Within rev-vdW-DF2, C2 adsorbed on Mo(111) is found to have a shortest C-Mo distance (adsorbate C, surface Mo) of 2.21 angstrom and an adsorbate C–C bond length of 1.41 angstrom.